First-principles data

Ta2NiSi2 (C2/m), (100) surface, 8.3 Å film; DFT (LDA); work function: 4.67 eV
As$_{4}$S$_{3}$Te$_{3}$, P atom occupying a Te lattice site (6-fold site) in a sheet, 1 in every 6 substituted; DFT-PBEsol (remark: doubtful); work function: 5.84 eV
Mo$_{2}$Rh$_{2}$Pt$_{5}$ (No. 12), (100) facet, 16.5 Å thick film; optB88-vdW; work function: 5.30 eV
Tl$_{2}$HgSiTe$_{4}$ (No. 121), (001) facet, 14.0 Å thick film; DFT (LDA); work function: 5.22 eV
ZrPd5In4 (P4/mmm), (110) surface, 7.1 Å film; hybrid DFT (HSE06); work function: 4.36 eV
SrRh$_{2}$Zn, slab model of the (11-20) surface, thickness ≈ 11 Å, indices referred to the ordered cell, Co substituted for the outermost Rh; DFT (LDA); work function: 3.10 eV
Pt$_{2}$Pd$_{2}$Sn (No. 12), (100) facet, 9.4 Å thick film; DFT-PBEsol; work function: 4.90 eV
Ba$_{3}$In$_{2}$Ge$_{2}$ (No. 71), (100) facet, 11.2 Å thick film; hybrid DFT (HSE06); work function: 3.20 eV
ScHfZn$_{2}$ (No. 123), (110) facet, 9.2 Å thick film; optB88-vdW; work function: 3.44 eV
Ti$_{3}$AgTe$_{6}$ (No. 148), (11-20) facet, 6.6 Å thick film; N12; work function: 4.50 eV
Ti$_{2}$PtCuAl$_{2}$ (No. 187), (11-20) facet, 4.3 Å thick film; DFT (r2SCAN); work function: 4.69 eV
Rb$_{4}$Hg$_{2}$O (No. 12), (110) facet, 8.2 Å thick film; DFT (r2SCAN); work function: 1.77 eV
YAuAgAl (F-43m), (110) surface, 4.8 Å film; DFT-PBEsol; work function: 3.45 eV
Co$_{5}$Pt$_{2}$ (No. 12), (100) facet, 8.0 Å thick film; DFT (r2SCAN); work function: 4.55 eV
TiSi (No. 65), (010) facet, 8.3 Å thick film; DFT-PBEsol; work function: 3.65 eV
CaTaN$_{2}$ (No. 166), (10-10) facet, 4.5 Å thick film; DFT (r2SCAN); work function: 3.00 eV